DFT results

r²SCAN+rVV10 predicts that a sheet of ZrSe2 has a conduction band minimum below the vacuum level of 5.2 eV.
PBE+D3(BJ) gives a sheet of Sn3S4Se2 [C2/m] (1 layer) a mean distance to the closest neighbouring atom of 2.607 Å, a distance between the outermost atomic planes of 3.292 Å, a length of lattice vector a of 3.716 Å and a length of lattice vector b of 19.25 Å.
LDA gives the (10-10) facet of NiAs-type iron monotelluride (slab thickness = 14.3 Å) a total magnetic moment per atom of 1.1 μ_B/atom.
MACE-MPA-0 (machine-learned potential) gives the (110) facet of wakefieldite (yttrium vanadate) (slab thickness = 10.1 Å) a γ<sub>surf</sub> of 0.8 J m-2.
PBE gives the (010) facet of orthorhombic tin(II) sulfide [Pnma, orthorhombic] (slab thickness = 10.1 Å) a γ<sub>surf</sub> of 0.4 J m-2.
PBEsol predicts that the (001) facet of MnAu<sub>2</sub> [I4/mmm, tetragonal] (slab thickness = 12.9 Å) has a γ<sub>surf</sub> of 1.6 J m-2.
GFN1-xTB (tight binding) gives CuAu-ordered GaAs<sub>0.5</sub>P<sub>0.5</sub> a volume of 23 Å³/atom.
MACE-MPA-0 (machine-learned potential) predicts that Gd<sub>2</sub>Bi<sub>4</sub>O<sub>8</sub>ICl [I4/mmm, tetragonal] has a bulk modulus of 70 GPa.
PET-MAD-S 1.6 (machine-learned potential) predicts that substitutional Ga on the Ge site in WGeSi [I4mm, tetragonal] (1 out of 9) has a substitution energy E<sub>sub</sub> of -0.3 eV.
r²SCAN gives the (11-20) facet of BaMgC<sub>2</sub>O<sub>6</sub> [R-3m, rhombohedral] (slab thickness = 7.5 Å) a conduction band minimum below the vacuum level of 2.3 eV.
WC gives the (101) facet of CoNiSi<sub>4</sub> [P4/mmm, tetragonal] (slab thickness = 6.2 Å) (remark: doubtful: it includes the strain energy of another functional's geometry) a γ<sub>surf</sub> of 1.5 J m-2.
LDA gives a sheet of Hf<sub>3</sub>S<sub>5</sub>Se [R3, rhombohedral] (layer count 3) an ionisation energy of 6.4 eV.
PBEsol gives the (11-20) facet of ScHgGaO<sub>4</sub> [R3m, rhombohedral] (slab thickness = 8.3 Å) a γ<sub>surf</sub> of 0.7 J m-2.
PET-OMat-S (machine-learned potential) predicts that Y substituting for Hf in HfSiC2 [R3m] (under +2.25% of biaxial strain in the (0001) plane (on the ordered crystal's own axes), 1 in 7) has a substitution energy E<sub>sub</sub> of 1.6 eV.
PBEsol0 predicts that In<sub>4</sub>AlP<sub>2</sub>As<sub>3</sub> [I-4m2, tetragonal] has a theoretical VBM–CBM gap of 1.8 eV.
MS2 gives Cs<sub>2</sub>Y<sub>2</sub>Hg<sub>2</sub>Se<sub>3</sub>S<sub>3</sub> [Cm, monoclinic] (remark: doubtful: it includes the strain energy of another functional's geometry) an E<sub>mix</sub> (ref. CsYHgSe<sub>3</sub> and CsYHgS<sub>3</sub>, both Cmcm) of 5.521 meV per atom.